DFT results

## Pt4Cu5Ge in P-1
PET-OMat-S (machine-learned potential) results
shear modulus (Hill average): 56.29 GPa
Young's modulus (Hill average): 152.8 GPa
Poisson's ratio (Hill average): 0.358
longitudinal speed of sound in a polycrystal: 4.234 km/s
transverse speed of sound in a polycrystal: 1.992 km/s
elastic Debye temperature: 278.9 K

## ordered Hf0.75Ti0.25S0.5Se1.5 in C2
TASK results
mean electron effective mass: 0.72 electron masses

## CaPtAl2, (11-20) surface slab, thickness t ≈ 9 Å (ordered-cell indices), Ga substitution at the outermost Al sites
r2SCAN results
density of states within about 0.2 eV of the Fermi level: 0.431 states/eV per atom

## SrIr2SnSb in P4/nmm, (100) face, 8.8-Å-thick slab
r2SCAN results
density of states within about 0.2 eV of the Fermi level: 0.502 states/eV per atom

## LaFe2Si in R3m
PET-OMat-S (machine-learned potential) results
remark: without LO-TO splitting
highest zone-center phonon frequency: 360 cm⁻¹

## SrSnF6 in R-3m
PBEsol results
median energy of the optical transitions: 12.46 eV

## Ta2Fe3Co in P6_3/mmc, (10-10) face, 12.2-Å-thick slab
r2SCAN results
surface energy: 2.79 J/m²

## CsLiZrF6 in P312, neutral O at an interstitial site (O_i), 27-atom supercell, referenced to the pure elements
SCAN results
remark: doubtful: it includes the strain energy of another functional's geometry
formation energy: 2.33 eV

## La5Ag4 in C2/m, (010) surface, 4.0 Å film
r2SCAN results
work function: 2.67 eV

## W2TiSi2C5 in P3m1, neutral Si vacancy (V_Si) (site 1 of 2), simulation box of 40 atoms
PBEsol results
density of states within about 0.4 eV of the Fermi level: 0.387 states/eV per atom

## MgZn3Sn2SO7 in Cm, two solute atoms near each other
DD-RSH-CAM results
remark: doubtful: the cells may differ in a second way, such as a distortion that only some of them made, so their differences needn't come from the stated change
calculated widest gap near the Fermi level: 3.660 eV
calculated gap between filled and empty levels: 3.660 eV

## FeCoPd2AsP in I2_12_12_1
HSE06 results
calculated band gap: 0.00 eV